With OFR2, we obtain for tetragonal NiFe4 (#87) a computed bandgap of 0.0 eV.
Calculations on tetragonal Fe2O6S (#140) with r2SCAN+U yield a max. atomic moment of 3.77 μ_B, a Js of 0.00 T and a magnetic energy difference ΔE = E_other − EFM (lowest-energy other order) of -228 meV per magnetic atom.
Calculations on chalcopyrite SnCdAs2 (temperature: 300) with r²SCAN (remark: without scattering by electrons) yield a highest principal lattice thermal conductivity (LTC) at 300 K from an r2SCAN phonon BTE calculation of 8.73 W/(m K), an isotopically pure average lattice thermal conductivity at 300 K (r2SCAN, BTE) of 8.84 W/(m K), a lattice thermal conductivity along the a axis at 300 K from the Boltzmann transport equation with r2SCAN of 8.73 W/(m K), a lattice contribution to the thermal conductivity along b at 300 K (Boltzmann transport, r2SCAN meta-GGA) of 8.73 W/(m K) and a κL along c at 300 K (r2SCAN-BTE) of 8.72 W/(m K). In the lab, SnCdAs2 (I-42d) shows a thermal conductivity of 4 W/(m K) (298 K).
With r²SCAN, we obtain for rhombohedral Al4Hf2C5 (#166) a D_calc of 6.70 g cm⁻³, a cohesion energy of 6.44 eV per atom and a D(EF) of 0.134 per eV per atom.
Calculations on KSrBiTeO6 (P21) with r²SCAN yield a net spin moment of 0.0 μ_B/atom.
Calculations on CuAlGeSe4 (I-4) with r²SCAN yield a bulk modulus K of 45 GPa.
With r2SCAN+rVV10, we obtain for Sm6Ni15As10 (P63/m) (remark: 4f levels left out) a computed bandgap of 0.0 eV.
Calculations on orthorhombic Mn2NiHgO6 (#63) with r2SCAN+DMFT at 600 K with no U on the anions, paramagnetic, at long wavelengths yield a static electronic refractive index (DFT+DMFT) of 2.45.
Calculations on tetragonal Ga2NiLi (#123) with r2SCAN+rVV10 yield a bulk modulus K of 89 GPa.
Calculations on tetragonal Pt2PmB2C (#139) with r²SCAN yield a G of 96 GPa and a Young's modulus of 249 GPa.
Calculations on CoFe3S4 (I-42m) with r²SCAN yield an E_form of -0.5 eV per atom.
With anisotropic Eliashberg theory in r2SCAN, we obtain for tetragonal In2AgCa6 (#136) a Tc (anisotropic Eliashberg, r2SCAN, any SOC correction included) of 0.0 K.
Calculations on monoclinic InDyI3Br (#14) with r2SCAN+rVV10 yield a G of 6.7 GPa and a Young's modulus of 17.1 GPa.
With r²SCAN, we obtain for a (01-1) slab of triclinic Al4MgTe7 (#1) a surface energy γ of 0.4 J m-2.
With MPB, on r2SCAN with the gap of HSE06, we obtain for rhombohedral In2MgSe4 (#166) (remark: the shortest wavelength that was tried) a min. wavelength for anomalous dispersion (negative β2) in a waveguide of 988 nm.
With r2SCAN+U, we obtain for triclinic Cu8Pb3SrO8 (#2) a net spin moment of 0.0 μ_B/atom.